DFT results

[r2SCAN+rVV10] one scandium atom on an unsupported 1T-ZrS2 monolayer with two sulfur vacancies, one on each side, at the closest possible distance, at the transition state for passing through (remark: the spin state depends on the k-mesh; the highest hop lies on one face, not in the crossing): local magnetic moment on the Sc atom from Hirshfeld partitioning = 0.17 μ_B, N↑ − N↓ = 1 μ_B